| Crystal | Theory | Result |
|---|---|---|
| GaP doped with magnesium to a concentration of 4×10¹⁴ cm⁻³ at a strain of +0.43% | VASP (r2SCAN) | Eb 46.3 meV; root-mean-square radius 2.44 nm; carrier freeze-out temperature 74.4 K |
| Si with 8×10¹⁵ cm⁻³ Ga at +0.35% strain | effective-mass theory with HSE06 parameters and dopant level | Eb 45.7 meV; root-mean-square radius 2.40 nm |
| strained InP:Cd with N_Cd = 1×10¹³ cm⁻³ and ε = +0.5% | VASP (r2SCAN) | Eb 43.3 meV; root-mean-square radius 2.38 nm; carrier freeze-out temperature 50.0 K |
| Zn-doped InP (1×10¹⁵ cm⁻³) under +0.5% strain | VASP (r2SCAN) | Eb 39.2 meV; root-mean-square radius 2.59 nm; carrier freeze-out temperature 73.5 K |